Task: estimate the r²SCAN ΔSCF on r²SCAN+rVV10 geometries result for a C atom (bonded to H and 2 O, and to O of the surface) of intact adsorbed HCOOH on OH-terminated bixbyite In2O3(111) with a bridging OH density of 3.4 nm⁻² (0.56 nm⁻² coverage) (remark: not checked against measurements; at best metastable, as a reacted form is lower).
Answer: C 1s binding energy shift vs. gaseous HCOOH (reference C bonded to H and 2 O) -2.82 eV, initial-state C 1s core-level shift vs. C bonded to H and 2 O in gas-phase HCOOH -0.53 eV and final-state (screening) contribution to the C 1s binding-energy shift relative to C bonded to H and 2 O in gaseous HCOOH -2.29 eV

Task: estimate the r²SCAN-D4/SMD//B3LYP-D4 result for Si–N bond cleavage in Si(CH3)2(NH2)-NHSiH3 (SiCN cluster model) by OH⁻ and N(CH3)4⁺ in aqueous solution (extra explicit H2O: 3, etchant: 1 mol/L, preassociated, mechanism: associative) (remark: this method missed its lab check; the change with temperature is unreliable; ωB97M-V's Si-N barriers are far below those from measured etch rates).
Answer: log10 of the pseudo-first-order Eyring rate constant per bond in s⁻¹ at 80 °C and 1 mol/L preassociated etchant 0.2